DFT results

BaZnGa$_2$Al intermetallic [I$\bar{4}$m2], neutral oxygen interstitial (O$_\text{i}$), 25-atom supercell, referenced to the pure elements by GGA-PBEsol → energy of formation -2.96 eV